tetragonal Al$_2$Cu$_2$IrNiTi$_2$ in No. 115 by DFT-r2SCAN → shortest Cu–Al bond length 2.57 angstrom, shortest Ni–Al bond length 2.57 angstrom, shortest Ti–Cu bond length 2.57 angstrom, shortest Ti–Ni bond length 2.57 angstrom, shortest Ti–Ir bond length 2.61 angstrom
rhombohedral CsZr$_2$As$_3$O$_{12}$ in No. 167 by DFT-r2SCAN → shortest As–O bond length 1.68 angstrom, shortest Zr–O bond length 2.07 angstrom, shortest Cs–O bond length 3.15 angstrom
cubic Bi$_{12}$Pd$_4$Ca in No. 204 by r2SCAN+rVV10 → shortest Pd–Bi bond length 2.77 angstrom, shortest Ca–Bi bond length 3.68 angstrom
Na3Cr3VSe8 in R-3m by DFT-r2SCAN → shortest Cr–Se bond length 2.55 angstrom, shortest V–Se bond length 2.55 angstrom, shortest Na–Se bond length 2.96 angstrom
triclinic AlAg$_7$F$_{12}$ in No. 2 by DFT-r2SCAN → shortest Al–F bond length 1.81 angstrom, shortest Ag–F bond length 2.12 angstrom
monoclinic AuCuTe in No. 12 by r2SCAN+rVV10 → Cu–Cu nearest-neighbor distance 2.57 angstrom, shortest Cu–Au bond length 2.62 angstrom, shortest Cu–Te bond length 2.65 angstrom
triclinic TeSe$_3$O in No. 1 by r2SCAN+rVV10 → shortest Te–O bond length 1.87 angstrom, Se–Se nearest-neighbor distance 2.30 angstrom, shortest Te–Se bond length 2.42 angstrom
monoclinic La$_6$SiP$_2$S$_3$ in No. 12 by r2SCAN+rVV10 → shortest La–P bond length 2.96 angstrom, shortest La–Si bond length 2.99 angstrom, shortest La–S bond length 3.00 angstrom